{"formula": "AcTeI", "sg": "P2_1/c, no. 14", "xc": "r²SCAN+D4", "remark": "the crystal is unstable", "decomposition energy for loss of solid I [eV per I atom]": 1.98}